DFT results

With PBE0-D3(BJ)/SMD//B3LYP-D4 with no outer waters, we obtain for the aqueous equilibrium [MoO3(OH)]⁻ + C6H5NO2 ⇌ [MoO3(C6H4NO2)(H2O)]⁻ (ligand, in any protonation state: picolinate) (remark: not checked against measurements, and ωB97M-V/SMD's mean absolute error on binding constants is 8.1 log units) a log10 equilibrium constant (25 °C) of -0.1.
With ωB97M-V/SMD//B3LYP-D4 with 12 explicit outer waters plus a DLPNO-CCSD(T) correction found without them, we obtain for complex formation in water (C2H2O4 + [Sn(OH)6]²⁻ → [Sn(C2O4)(OH)4]²⁻ + 2 H2O) (ligand, in any protonation state: oxalate) (remark: not checked against measurements, and ωB97M-V/SMD's mean absolute error on binding constants is 1.8 log units) a log10 equilibrium constant (25 °C) of 16.9.
Calculations on the reaction [TeF(OH)3(H2O)] + HF ⇌ [TeF2(OH)2(H2O)] + H2O in aqueous solution with ωB97M-V/SMD//B3LYP-D4 with 12 explicit outer waters (remark: not checked against measurements, and ωB97M-V/SMD's mean absolute error on binding constants is 1.8 log units) yield a log10 equilibrium constant (25 °C) of 4.1 and a ΔrG° at 25 °C of -23.5 kJ/mol.
With r2SCAN-D4/SMD//B3LYP-D4 with no outer waters, we obtain for the displacement of 2 H2O from [Zr(OH)2(H2O)6]²⁺(aq) by C3H4O4(aq) to form [Zr(C3H3O4)(OH)(H2O)5]²⁺(aq) (ligand, in any protonation state: malonate) (remark: not checked against measurements, and ωB97M-V/SMD's mean absolute error on binding constants is 8.1 log units) a log10 equilibrium constant (25 °C) of 4.2.